First-principles data

amorphous HfO2 with 6.7 OH per nm², inhibitor layer of hexanethiol (bound by HexSH + OH* → C6H13S* + H2O), 1.19 nm² cell | r2SCAN+rVV10 (remark: this method missed its lab check on layers' densities and losses; one patch of a glass that a learned potential made; the full layer is unfavourable at 200 °C and 100 Pa) | reaction energy per molecule for raising the grafting density from 3.3 to 4.2 nm⁻²: 0.08 eV | reaction energy per molecule for raising the grafting density from 4.2 to 5 nm⁻²: 0.67 eV
Cu(100) (clean surface), ordered monolayer of the amine C18H39N (R-NH2 → RNH2*, R = octadecyl) | rev-vdW-DF2 (remark: not checked against measurements; a small difference, which magnifies errors; at one density or more, not every molecule is bonded to the surface) | incremental reaction energy per added molecule (4.51 → 5.26 nm⁻², negative if exothermic): -2.2 eV
amorphous Al2O3 surface bearing 7.2 OH groups per nm², inhibitor layer of imidazole (bound by imidazole → imidazole*), surface cell area 1.11 nm² | ωB97M-V//r2SCAN+rVV10 (remark: r2SCAN+rVV10 missed its lab check on layers' densities and losses; one patch of a glass that a learned potential made; the slab has a lower form) | reaction energy per molecule for raising the grafting density from 0 to 0.9 nm⁻²: -1.59 eV
amorphous SiO2 with 4.1 OH per nm², inhibitor layer of (tert-butyl)(dimethylamino)dimethylsilane (bound by SiMe2(tBu)(NMe2) + H* → SiC6H15* + C2H7N), 1.45 nm² cell | r2SCAN+rVV10 (remark: this method missed its lab check on layers' densities and losses; one patch of a glass that a learned potential made; the slab has a lower form) | reaction energy per molecule for raising the grafting density from 0 to 0.7 nm⁻²: -1.19 eV | reaction energy per molecule for raising the grafting density from 0.7 to 1.4 nm⁻²: -1.04 eV | reaction energy per molecule for raising the grafting density from 1.4 to 2.1 nm⁻²: -0.75 eV | reaction energy per molecule for raising the grafting density from 2.1 to 2.8 nm⁻²: -0.14 eV